Computed values

| Compound | Space group | Theory | Energy offset between the first and second valence bands [eV] |
|---|---|---|---|
| Na2Nb4O19Se4 | P-1, no. 2 | r2SCAN meta-GGA | 0.03 |